Calculated properties

compound; functional; remark; result
gas-phase reaction RuOF₄ + HI → RuOF₃I + HF; CCSD(T)//ωB97X-D3(BJ); the same calculation in ωB97M-V missed its lab check on transition metals' reaction enthalpies; reaction enthalpy at 298 K -91.1 kJ/mol
gas-phase reaction of Mo(CH₂CHCHCH₂)₂ with CH₃CH₂I giving the oxidative-addition product Mo(CH₂CHCHCH₂)₂(C₂H₅)I; ωB97M-V//ωB97X-D3(BJ); "this method missed its lab check on transition metals' reaction enthalpies; the path may end in a higher isomer of the product"; "reaction enthalpy at 298 K -158.6 kJ/mol; Gibbs energy of reaction at 100 °C and 1 bar -75.6 kJ/mol; Gibbs energy of reaction at 200 °C and 1 bar -53.2 kJ/mol; Gibbs energy of reaction at 300 °C and 1 bar -30.9 kJ/mol; Gibbs energy of reaction at 400 °C and 1 bar -8.7 kJ/mol"
gas-phase reaction Nb(CH₃O)₃F₂ + CH₃OH → Nb(CH₃O)₄F + HF; r²SCAN-D4//ωB97X-D3(BJ); the same calculation in ωB97M-V missed its lab check on transition metals' reaction enthalpies; reaction enthalpy at 298 K 29.7 kJ/mol
exchange reaction InF₃(g) + SiH₂I₂(g) → InF₂I(g) + SiH₂FI(g); ωB97M-V//ωB97X-D3(BJ); not checked against measurements; "reaction enthalpy at 298 K -150.6 kJ/mol; Gibbs energy of reaction at 100 °C and 1 bar -154.9 kJ/mol; Gibbs energy of reaction at 200 °C and 1 bar -156.0 kJ/mol; Gibbs energy of reaction at 300 °C and 1 bar -157.1 kJ/mol; Gibbs energy of reaction at 400 °C and 1 bar -158.1 kJ/mol"